First-principles data

[PBE0-D3(BJ)//ωB97X-D3(BJ)] gas-phase dissociation SnMe3(iPr) → SnMe2(iPr) + CH3 (remark: not checked against measurements): bond dissociation energy at 0 K = 2.88 eV
[B2GP-PLYP-D3(BJ)//ωB97X-D3(BJ)] Al–OH bond cleavage in gas-phase Al(OH) (remark: not checked against measurements): bond dissociation energy at 0 K = 5.58 eV
[ωB97M-V//ωB97X-D3(BJ)] BaH₂ → BaH + H (gas phase) (remark: not checked against measurements): bond dissociation energy at 0 K = 2.55 eV
[B2GP-PLYP-D3(BJ)//ωB97X-D3(BJ)] RuO₂F₂ → RuOF₂ + O (gas phase) (remark: not checked against measurements): bond dissociation energy at 0 K = 3.96 eV
[PBE0-D3(BJ)//ωB97X-D3(BJ)] NbCl₅(CO) → NbCl₅ + CO (gas phase) (remark: not checked against measurements): bond dissociation energy at 0 K = 0.38 eV
[PBE0-D3(BJ)//ωB97X-D3(BJ)] gas-phase dissociation SiPhCl2 → SiCl2 + Ph (remark: not checked against measurements): bond dissociation energy at 0 K = 2.58 eV
[ωB97M-V//ωB97X-D3(BJ)] GaCl(PH₃) → GaCl + PH₃ (gas phase) (remark: not checked against measurements): bond dissociation energy at 0 K = 0.12 eV
[B2GP-PLYP-D3(BJ)//ωB97X-D3(BJ)] Ge₂H₆ → GeH₂(GeH₃) + H (gas phase) (remark: not checked against measurements): bond dissociation energy at 0 K = 3.42 eV
[r2SCAN-D4//ωB97X-D3(BJ)] gas-phase dissociation BH2(OiPr) → BH(OiPr) + H (remark: not checked against measurements): bond dissociation energy at 0 K = 4.20 eV
[PBE0-D3(BJ)//ωB97X-D3(BJ)] WOF₄ → WF₄ + O (gas phase) (remark: not checked against measurements): bond dissociation energy at 0 K = 7.11 eV
[CCSD(T)//ωB97X-D3(BJ)] the gas-phase dissociation GeF(OH)2 → GeF(OH) + OH (remark: not checked against measurements): bond dissociation energy at 0 K = 1.99 eV
[PBE0-D3(BJ)//ωB97X-D3(BJ)] the gas-phase dissociation InMe2(iPr) → InMe2 + iPr (remark: not checked against measurements): bond dissociation energy at 0 K = 2.13 eV
[B2GP-PLYP-D3(BJ)//ωB97X-D3(BJ)] gas-phase dissociation HfPhCl3 → HfPhCl2 + Cl (remark: not checked against measurements): bond dissociation energy at 0 K = 5.43 eV
[ωB97M-V//ωB97X-D3(BJ)] MnH₂ → MnH + H (gas phase) (remark: not checked against measurements; a ground state's spin is unsure): bond dissociation energy at 0 K = 3.07 eV
[ωB97M-V//ωB97X-D3(BJ)] CHFI₂ → CFI₂ + H (gas phase) (remark: not checked against measurements): bond dissociation energy at 0 K = 4.03 eV
[r2SCAN-D4//ωB97X-D3(BJ)] HfHCl → HfCl + H (gas phase) (remark: not checked against measurements): bond dissociation energy at 0 K = 3.01 eV
[B2GP-PLYP-D3(BJ)//ωB97X-D3(BJ)] gas-phase dissociation ZrCl3(OPh) → ZrCl2(OPh) + Cl (remark: not checked against measurements): bond dissociation energy at 0 K = 5.03 eV
[PBE0-D3(BJ)//ωB97X-D3(BJ)] the gas-phase dissociation AlCl3(NCMe) → AlCl3 + MeCN, NCMe: acetonitrile (remark: not checked against measurements): bond dissociation energy at 0 K = 1.26 eV
[PBE0-D3(BJ)//ωB97X-D3(BJ)] ZnF(NH₂) → ZnF + NH₂ (gas phase) (remark: not checked against measurements): bond dissociation energy at 0 K = 3.39 eV
[PBE0-D3(BJ)//ωB97X-D3(BJ)] gas-phase dissociation Al(SiMe3)Cl2 → Al(SiMe3)Cl + Cl (remark: not checked against measurements): bond dissociation energy at 0 K = 4.89 eV
[CCSD(T)//ωB97X-D3(BJ)] the gas-phase dissociation TaI3 → TaI2 + I (remark: not checked against measurements; a ground state's spin is unsure): bond dissociation energy at 0 K = 3.28 eV
[PBE0-D3(BJ)//ωB97X-D3(BJ)] MoO₂Cl(OH) → MoO₂(OH) + Cl (gas phase) (remark: not checked against measurements): bond dissociation energy at 0 K = 4.27 eV
[CCSD(T)//ωB97X-D3(BJ)] gas-phase dissociation NEtMe2 → CH2NMe2 + CH3, parent molecule: ethyldimethylamine (remark: not checked against measurements): bond dissociation energy at 0 K = 3.43 eV
[r2SCAN-D4//ωB97X-D3(BJ)] W(CO)₅(PH₃) → W(CO)₅ + PH₃ (gas phase) (remark: not checked against measurements): bond dissociation energy at 0 K = 1.65 eV